DFT results

| Formula | Case | Theory | Result |
|---|---|---|---|
| ligand-exchange pathway from Ru(CH3)F4 + Al(CH3)3 to Ru(CH3)2F3 + Al(CH3)2F in the gas phase | - | ωB97X-D3(BJ) | length of the newly formed Ru–C bond in the first product 2.03 angstrom; Mayer bond order of the new Ru-C bond in the first product 1.06; Hirshfeld charge of Ru in the first product 0.81 e; length of the newly formed Al–F bond in the second product 1.67 angstrom; MBO(Al–F) for the new bond in the second product 1.06; Al Hirshfeld charge (product 2) 0.65 e |
| the product complex of the gas-phase protolysis Ru(MeCp)2 + CH3OH → Ru(CH3O)(MeCp) + MeCpH | singlet; MeCpH: 1-methylcyclopentadiene | ωB97X-D3(BJ) | length of the Ru–C bond that is cleaved in the reaction 2.11 angstrom; ruthenium-carbon bond order from Mayer analysis for the bond that the reaction breaks 2.47; length of the H–O bond that is cleaved in the reaction 2.24 angstrom; hydrogen-oxygen bond order from Mayer analysis for the bond that the reaction breaks 0.00; separation of the ruthenium and oxygen atoms between which the reaction forms a bond 2.05 angstrom; Mayer bond order (MBO) of the Ru–O bond created during the reaction 0.62 |